First-principles data

reaction NiCp(NO)(g) + SiH2Cl2(g) → NiSi(s) + 2/3 CpH(g) + 1/3 C2H2(g) + CO(g) + 1/6 H2(g) + 1/2 N2(g) + 2 HCl(g) by optB88-vdW//rev-vdW-DF2 (remark: this method missed its lab check, putting depositions too far uphill) → electronic reaction energy ΔE_r 0.35 eV, Δ_rG at 200 °C, p_i = 1 bar for every gas -1.64 eV, Δ_rG at 300 °C, p_i = 1 bar for every gas -2.01 eV, Δ_rG at 400 °C, p_i = 1 bar for every gas -2.38 eV
beta-Ga2O3 [C2/m], Ge on Ga's site next to interstitial O, in its lowest form at each charge by DD-r2SCAN (remark: the pair may not be bound; the supercell may bias an open shell's anisotropy; not checked against measurements) → dE_f/dε_∥ ((001) biaxial strain, tension positive, charge state +2, E_F = E_VBM) -128 meV/%, rate of change of formation energy with axial tensile strain, stress applied along [100] only, charge +2, electron chemical potential at the valence band maximum -17 meV/%